Calculated properties

* F₆GeK₂Mn [R3̄]: MACE-MPA-0 (machine-learned potential) (remark: without LO-TO splitting) highest optical phonon frequency at Γ 435 cm^-1
* monoclinic aluminum niobate, Mn-for-Nb substitution, 1 in 6: r2SCAN+rVV10 energy of substitution 5.78 eV
* HfZr2TiN4 [P3m1], neutral N vacancy (next to 2 N, 3 Ti and 3 Zr), 32-atom cell: HSE03 density of states N(E) averaged over approximately EF ± 0.4 eV 0.294 states/eV per atom
* LaRu4B4 [P42/n], Ca substituting for La, 1 in 4: vdW-DF2 density of states N(E) averaged over approximately EF ± 0.4 eV 0.587 states/eV per atom